PBE0-D3(BJ)//ωB97X-D3(BJ) gives the gas-phase dissociative ionization e⁻ + In(dmae) → In + dmae⁺ (rearranged) + 2 e⁻ (dmae: 2-dimethylaminoethoxo) (remark: not checked against measurements) a thermochemical threshold energy at 0 K of 8.64 eV. r²SCAN-D4//ωB97X-D3(BJ) predicts that dissociative electron capture by gaseous FeCl₂(CO) to form the FeCl₂⁻ anion and neutral CO (remark: not checked against measurements) has a thermochemical threshold energy at 0 K of -1.32 eV. r²SCAN-D4//ωB97X-D3(BJ) predicts that the gas-phase dissociative electron attachment e⁻ + InHEt → InEt + H⁻ (remark: not checked against measurements) has a thermochemical threshold energy at 0 K of 0.90 eV. CCSD(T)//ωB97X-D3(BJ) predicts that e + NbI₂ → I + NbI+ + 2e (dissociative ionization, gas phase) (remark: not checked against measurements; includes a large, rough spin-orbit shift) has a thermochemical threshold energy at 0 K of 10.56 eV.